HfTa3Si2 in Fmm2 by DFT-LDA (remark: doubtful: it includes the strain energy of another functional's geometry) → E_f -0.62 eV/atom
TiCr5Se6 in P-31m by DFT (PBEsol) (remark: doubtful) → D_calc 6.329 g/cc, mean nearest-neighbor separation 2.565 Å, lattice parameter along the a axis 6.326 Å, unit-cell parameter c 5.919 Å, average distance from Ti to its 6 nearest neighbors 2.609 Å, average distance from Cr to its 6 nearest neighbors 2.570 Å
zinc-blende AlP, ε = +2% along [110], all other strain components zero by rSCAN → E_strained − E_unstrained 4.064 meV atom⁻¹, applied uniaxial stress (σ > 0 for tension) 3.259 GPa
CNH6F in R3m, +1% (0001) biaxial strain by TASK → theoretical minimum direct band gap 9.464 eV
NaDyS2 in R-3m by DFT (PBEsol) → lowest zone-center optical phonon frequency (negative if imaginary) 121.8 1/cm
ScTi5 in P-62m, lattice fixed to that of ScZr5 by DFT-LDA → theoretical band gap E_g 0.00 eV
YZr2Au in P4mm by MACE-MPA-0 (machine-learned potential) (remark: without LO-TO splitting) → ω_max(Γ) 172 1/cm
Cu2SiTeS2 in Cc by HSE06 hybrid DFT → mixing energy relative to Cu2SiS3 and Cu2SiTe3 in the Imm2 structure 73.47 meV atom⁻¹
Sr2Ca2Mg2SbAsP2 in Cm by HSE06 hybrid DFT → ω_max(Γ) of the simulation cell 304.6 1/cm, mixing energy relative to Sr2Ca2Mg2AsP3 and Sr2Ca2Mg2Sb3As in the Cm structure 13.44 meV atom⁻¹
Co2PtNi in I4/mmm, -3% (100) biaxial strain by HSE06 hybrid DFT → magnetic moment 1.35 μB per atom
Hf3Zn in P4/mmm by DFT (PBEsol) → DOS within ~0.2 eV of E_F 0.980 states/eV per atom, average band velocity magnitude at E_F 3.129 10⁵ m/s, G_VRH 52.41 GPa, Young's modulus E in the Hill approximation 136.6 GPa, elastic constant C11 183.3 GPa, elastic constant C12 63.45 GPa
NaK3S2 in P-4m2 by r2SCAN meta-GGA → E_f -1.23 eV/atom
Nb3Au2 in I4/mmm, +3% uniaxial strain along [100] by DFT (PBEsol) → DOS within ~0.2 eV of E_F 0.667 states/eV per atom, E_strained − E_unstrained 5.903 meV atom⁻¹, applied uniaxial stress (σ > 0 for tension) 3.578 GPa
Ga4CO4 in I-4 by SCAN → E_f -1.46 eV/atom
NiHf in P21/m by PBEsol+DMFT → maximum long-time d-shell magnetic moment in the paramagnetic phase 0.029 Bohr magnetons, instantaneous d-shell moment (maximum over sites) 1.049 Bohr magnetons, mass enhancement factor 1.060
CuZn2Si in Pmm2, on the lattice of CuZn2Al by LDA (VWN) (remark: doubtful) → average band velocity magnitude at E_F 8.608 10⁵ m/s
HfZrO2 in P321 by LAK → DOS within ~0.4 eV of E_F 0.037 states/eV per atom, mixing energy relative to ZrO and HfO in the P-62m structure 4.110 meV atom⁻¹
Ru6ZnSi in P4/mmm, lattice fixed to that of Fe6ZnSi by r2SCAN meta-GGA → mean nearest-neighbor separation 2.479 Å, mean distance between the Ru site and its first-shell neighbors 2.609 Å
Lu2BiSbO6 in R3, +0.5% biaxial strain in the (0001) plane by PBEsol+D3 → theoretical minimum direct band gap 3.097 eV
SrGe4Se2S3 in Immm by DFT (PBEsol) → hole effective mass (harmonic mean over directions) 0.087 m₀
Rb2BaSnI6 in R3 by r2SCAN meta-GGA → E_f -1.59 eV/atom
PtCu2Al in P4/mmm by DFT (PBEsol) → DOS within ~0.2 eV of E_F 0.396 states/eV per atom, average band velocity magnitude at E_F 6.522 10⁵ m/s, G_VRH 66.57 GPa, Young's modulus E in the Hill approximation 178.5 GPa, elastic constant C11 243.9 GPa, elastic constant C12 176.4 GPa
BaCu3O4 in Cmmm by DFT (PBEsol) → lowest zone-center optical phonon frequency (negative if imaginary) 104.3 1/cm
Ag2ZnSe4 in I41/a by DFT (PBEsol) → E_f -0.04 eV/atom